TiLi₂N₂ in I4₁/acd, (101) surface plane by r2SCAN => surface energy 1.10 J/m²
TcYSi₂ in Cmcm, (010) surface plane by r2SCAN => surface energy 1.45 J/m²
Al₂GaZnSiN₅ in P2₁, (103̄) surface plane by r2SCAN => surface energy 2.03 J/m²
TlReO4 in Pbcn, (041) surface by r²SCAN+rVV10 (remark: perhaps lowered by a distortion) => surface energy 0.25 J/m²